the CH2Br2 system was studied in Quantum ESPRESSO (B86bPBE-XDM), where its E_lat equals 48.1 kJ mol⁻¹.